formula; symmetry; system; measured; theory; remark; vacuum work function [eV]
NiAs-type PtBi; P63/mmc; (11-20) surface, 6.5 Å film; -; r²SCAN; -; 4.56
(010)-oriented CoPtSi₂ surface; Pmc2₁; 11.8 Å slab; -; LDA; -; 4.77
Nb2CN; P3m1; (11-20) surface, 6.5 Å film; -; PBE; -; 3.76
(100)-oriented MnP-type ruthenium monophosphide surface; -; 11.0 Å slab; -; PBE; -; 4.78
β-SbO2; C2/c; (001) surface, 9.1 Å film; -; r²SCAN; -; 5.43
(100)-oriented InNi₂Sb surface; Pmn2₁; 5.7 Å slab; -; PBE; -; 4.49
PtNiGe2; Pmn21; (100) surface, 7.2 Å film; -; PBEsol; -; 4.76
ZrCuSiAs; P4/nmm; (100) surface, 3.6 Å film; -; LDA; -; 4.95
(111)-oriented L12 Au₃Cu surface; -; 4.6 Å slab; -; PBEsol; -; 5.44
(112̄0)-oriented AsCoNiSb surface; P3m1; 7.4 Å slab; -; PBE; -; 4.67
V₃Ga (vanadium-gallium); Cmmm; (010)-oriented surface, 4.2 Å slab; -; r2SCAN+rVV10; -; 4.63
(100)-oriented CaCoNiP₂ surface; I4̄m2; 7.7 Å slab; -; PBEsol; -; 3.98
ZnPtAs2; R3m; (11-20) surface, 8.2 Å film; -; PBE; -; 4.83
(0001)-oriented dhcp aluminium surface; -; 11.7 Å slab; Al (phase not stated): work function 4.25 eV (average of many determinations); PW91; -; 4.11
TaN (tantalum(III) nitride); -; slab cut parallel to the (112̄0) plane, t ≈ 7 Å, outermost Ta atoms replaced with V; -; PBEsol; -; 4.10
(112̄0)-oriented InLi₅Tl surface; R3m; 11.4 Å slab; -; r²SCAN; -; 3.55
(100)-oriented C₂MoTa surface; Imm2; 5.9 Å slab; -; vdW-DF2; -; 4.02
(010)-oriented NbW surface; Cmme; 4.6 Å slab; -; PBEsol; -; 4.31
GeSSe; P3m1; two-dimensional crystal, number of layers: 3; -; PBE+D3(BJ); doubtful; 5.48
(100)-oriented AgCuNiSn surface; Pmn2₁; 6.7 Å slab; -; PBE; -; 4.58
CoCuAl2; Pmn21; (100) surface, 4.1 Å film; -; PBE; -; 4.56
(112̄0)-oriented MoN₂Nb surface; P6̄m2; 5.9 Å slab; -; PBEsol; -; 4.06
(100)-oriented TiSi2-type titanium digermanide surface; -; 6.2 Å slab; -; PBEsol; -; 4.08
(111)-oriented fluorite-type AuGa₂ surface; -; 3.6 Å slab; -; PBE+D3(BJ); -; 4.20
(010)-oriented AsNbPTa surface; Pc; 14.5 Å slab; -; PBE; -; 4.15
(010)-oriented HfO₄W surface; Pmmm; 3.4 Å slab; -; r²SCAN; -; 4.72
CdHf₄Pt; -; slab cut parallel to the (100) plane, approximately 12 Å in thickness, {001}-oriented with respect to the parent tetragonal axes; -; PW91; -; 4.18
(112̄0)-oriented WC-type niobium(III) nitride surface; -; 5.9 Å slab; NbN (phase not stated): work function 3.92 eV; PBEsol; -; 4.08
PdTa2S3Te2Se; -; sheet; -; PBEsol; doubtful; 5.05
Co; -; (111) film, about 10 Å thick, with Cu for the outermost Co; -; PBE; -; 4.97
Fe₂B (iron hemiboride); I4/mcm; (101)-oriented surface, 8.0 Å slab; Fe2B (I4/mcm): work function 3.3 eV; LDA; -; 4.30
Au5CuSn6; P-3m1; (10-10) surface, 11.2 Å film; -; PBE+D3(BJ); -; 4.38